Simulation summary

formula	space group	system	theory	remark	calculated band gap [eV]
trigonal cesium silver selenide (CsAg3Se2)	P-3m1, no. 164	-	DFT (PBEsol)	-	1.77
Si4C3Ge	I-42m	+1% uniaxial strain along [110], other dimensions held	HSE06 hybrid DFT	-	0.76
Ca3SeC3	Cmmm	-	HISS	-	1.19
hexagonal lanthanum gallium germanide (LaGaGe)	P6/mmm, no. 191	-	HSE06 hybrid DFT	-	0.00
tetragonal Ta5Mo intermetallic	P4/mmm, no. 123	-	MS-PBEl	-	0.00
orthorhombic SrCaMg4Si2Sn2	Amm2, no. 38	lattice fixed to that of SrCaMg4Ga2Sn2	HSE06 hybrid DFT	-	0.00
tetragonal calcium yttrium aluminum oxide (CaY2AlO)	P4/mmm, no. 123	-	SCAN+rVV10	-	0.00
trigonal HfAs2O6F2	P-3m1, no. 164	lattice fixed to that of HfP2O6F2	HSE06+D3	doubtful: two programs disagree under rVV10	6.22